DFT results

crystal, space group, system, method, remark, result
MnFe₂Ni₃ (100), C2/m, 7.4 Å film, GGA-PBEsol, -, vacuum work function 4.4 eV
Ag2SiS3, Cc, "Cd substituting for Ag (site 1 of 2), 1 in 12", GGA-PBEsol, -, lattice parameter a 6.559 Å; length of lattice vector b 11.92 Å; unit-cell edge length c 6.639 Å; average nearest-neighbor distance at the 4-coordinate dopant site 2.535 Å; atomic volume change ΔΩ/Ω_0 1.254 %
AgNi2GaF8, Cmmm, "(100) surface, 10.0 Å film", GGA-PBEsol, -, highest spin moment of any atom 1.659 μB
Pb₄CdS₅, I4/m, -, GGA-PBEsol, -, Debye temperature from elastic wave velocities 221.7 K
Hf2TaS3Te3, Cm, -, PET-OMat-S (machine-learned potential), doubtful: it includes the strain energy of another functional's geometry, formation enthalpy -1.0 eV/atom
Na₃Sr₃La₃O₂F₁₆, P1, close pair, r²SCAN, -, theoretical maximum gap around the Fermi energy 4.297 eV; theoretical occupied-unoccupied gap 4.297 eV
MnFe₉CoPt, P4mm, "Ag at the Fe position (site 2 of 6), 1 in 18", r²SCAN, -, N(E) within ~0.4 eV of E_F 0.595 states/eV per atom; spin polarization around the Fermi energy -54.45 %; highest spin moment of any atom 3.438 μB
TiCo2Al, Imm2, "(100) surface, 9.2 Å film", GGA-PBEsol, "doubtful: a missing or small moment may come from starting with too little spin, or none", surface formation energy 2.7 J/m2
Ba₈La, I4/mmm, "neutral Ba vacancy (next to 11 Ba and 1 La), 27-atom cell, La-rich", HSE06, doubtful: it includes the strain energy of another functional's geometry, formation energy E_f 1.1 eV
Pd₂Ag₂Al, I4/mmm, "neutral Pd vacancy, 25-atom cell, from the pure elements", HSE06, doubtful: it includes the strain energy of another functional's geometry, formation energy E_f 2.0 eV
Pb₄S₃Se (010), P2₁/m, 8.4 Å film, HISS+SOC, -, ionization potential 5.3 eV
Hf6VCN6, I4/mmm, "W substituting for Hf (site 3 of 3), 8.33% W", GGA-PBEsol, -, N(E) within ~0.4 eV of E_F 0.404 states/eV per atom
TaWB, P4/mbm, -, HSE12s+SOC, -, N(E) within ~0.4 eV of E_F 0.258 states/eV per atom
Y₄Zr₂As₅P, Cm, -, MACE-MPA-0 (machine-learned potential), -, average volume per atom 23 Å³ per atom
MgZn₆Se₇, R3m, "neutral Zn vacancy (site 3 of 6), 42-atom cell, from the pure elements", PBEsol+D3, doubtful: it includes the strain energy of another functional's geometry, formation energy E_f 3.4 eV
Y₄CuIn, P2₁/m, "Sr at the Y position (12-fold site), 1 in 16", r2SCAN+SOC, -, N(E) within ~0.4 eV of E_F 0.872 states/eV per atom